Simulation summary

formula; system; method; remark; energy of the transition state relative to the gas-phase reactant [eV]
CH₃OH(ads) → CH₃O(ads) + H(ads) on Ru(0001) at a PF₃ precoverage of 2.9 nm⁻²; slab area 1.02 × 10⁻¹⁴ cm² per cell; rev-vdW-DF2; "this method missed its lab check on clean surfaces' barriers; any barrier to entering the layer is left out"; -0.01
the reaction CH3OH* → CH2OH* + H* on Mo(110) precovered with 7.1 CO per nm²; 1.12 nm² cell; rev-vdW-DF2; "this method missed its lab check on clean surfaces' barriers; any barrier to entering the layer is left out"; -0.41
the reaction RhCl(PF3)2* → RhCl(PF3)* + PF3* on Rh(100); -; r²SCAN+rVV10//rev-vdW-DF2; "the same calculation in rev-vdW-DF2 missed its lab check; it probably has a faster way to split"; -4.49
the reaction HCOOH* → HCOO* + H* on Ir(111) precovered with 2.9 CH2CHCH2 per nm²; 1.03 nm² cell; optB88-vdW//rev-vdW-DF2; "the same calculation in rev-vdW-DF2 missed its lab check on clean surfaces' barriers; any barrier to entering the layer is left out"; -0.55